Computed values

FeCu(110) surface (P4/mmm) by r²SCAN → surface energy σ 2.0 J/m2
HfAs2S2 (P-3m1), (0001) surface by r2SCAN+rVV10 → surface energy σ 0.1 J/m2
MgAuAl (P4/nmm), (110) surface by r²SCAN → surface energy σ 0.9 J/m2
RhIrSe3(010) surface (Pca2_1) by r2SCAN+rVV10 → surface energy σ 0.9 J/m2
Pb4Zr3TiO12(100) surface (Pm) by r²SCAN (remark: may be polar) → surface energy σ 1.1 J/m2
Ti2NbAg4Au2In (P4/mmm), (001) surface by r²SCAN → surface energy σ 0.9 J/m2
CaNiCo2O6(10-12) surface (P-31m), NSP calculation by r2SCAN+rVV10 (remark: may be polar) → surface energy σ 1.8 J/m2
Hg4Sn23(310) surface (I-43m) by r2SCAN+rVV10 (remark: may be polar) → surface energy σ 0.7 J/m2
CuIn3Se5(101) surface (P1) by r2SCAN+rVV10 → surface energy σ 0.5 J/m2
LiSrO(112) surface (P4/nmm) by GGA-PBEsol (remark: perhaps lowered by a distortion) → surface energy σ 0.6 J/m2
Ag2PdPtS4(130) surface (Cmmm) by r²SCAN (remark: perhaps lowered by a distortion) → surface energy σ 0.6 J/m2
LaGaGeO5(201) surface (Pbam) by r²SCAN → surface energy σ 1.0 J/m2
RbKTiMoN4(100) surface (Pca2_1) by r²SCAN → surface energy σ 1.5 J/m2
Na11LiAl4F24(10-11) surface (R-3) by r²SCAN → surface energy σ 0.6 J/m2
LiGeNbO5(100) surface (Pnma) by r2SCAN+rVV10 → surface energy σ 1.2 J/m2
Na3YSi6O15 (C2/m), (20-1) surface by r²SCAN (remark: may be polar) → surface energy σ 1.2 J/m2
MoRuGe(311) surface (F-43m) by r2SCAN+rVV10 → surface energy σ 2.5 J/m2
Ca2CrRe2O12 (Pba2), (110) surface, no spin by r²SCAN → surface energy σ 0.3 J/m2
BaPd(21-30) surface (P6_3/mmc) by r²SCAN → surface energy σ 0.6 J/m2
TiCuSn(11-20) surface (P6_3mc) by r2SCAN+rVV10 → surface energy σ 1.6 J/m2
TlInS2-II(10-17) surface by GGA-PBEsol → surface energy σ 0.3 J/m2
BaMg2Bi2(102) surface (Pnma) by r²SCAN → surface energy σ 0.5 J/m2
CoBO3(10-12) surface (P-31c), NSP calculation by r²SCAN → surface energy σ 1.4 J/m2
Ru3OsSi4(100) surface (Im-3m) by GGA-PBEsol → surface energy σ 2.2 J/m2